Calculated properties

formula	symmetry	case	functional	result
Cd8Zn3IrTe12	P1	-	r2SCAN+rVV10	average volume per atom 31.9 Å^3/atom
sodium tellurate(IV)	P2₁/c	(011) surface	DFT-r2SCAN	surface energy σ 0.24 J/m2
Ba₂Pd₁₇	R3̄m	-	DFT-r2SCAN	density 10.32 g cm⁻³; energy above the convex hull of competing phases 23 meV per atom; cohesive energy 4.09 eV/atom; D(EF) 1.21 per eV per atom
(113̄) Nd₂MgZrO₆ surface	P2₁/c	-	DFT-r2SCAN	surface energy σ 1.38 J/m2
Sc₁₅IrMo₈O₄₈	Fmm2	-	DFT-r2SCAN	average volume per atom 11.6 Å^3/atom
(112̄3) Tl₃SbS₃ surface	R3m	-	DFT-r2SCAN	surface energy σ 0.16 J/m2
K₂AuSb	Cmcm	-	DFT-HSE06	theoretical smallest valence-to-conduction band separation at the same k-point 1.58 eV; theoretical energy gap including spin-orbit interaction 1.39 eV
Ca₂AgTaO₆	P2₁/m	Na substituting for Ca	the study of a defect (r2SCAN, against HSE06's band edges)	defect formation energy at mid-gap under the most favorable growth conditions 0.76 eV